| formula | symmetry | functional | formation energy [eV atom⁻¹] |
|---|---|---|---|
| Si3CS8 | C2 | GGA-PBEsol | -0.31 |
| Lu4ZrSn3O14 | R-3m | HSE | -2.90 |